First-principles data

1. BrH₆N₂Na (space group No. 15): DFT-r2SCAN r2SCAN band gap without spin-orbit coupling 4.53 eV
2. K₂Cm₂Ti₃O₁₀ (space group No. 139): DFT-r2SCAN highest spin moment in any atom-centred sphere 6.56 μB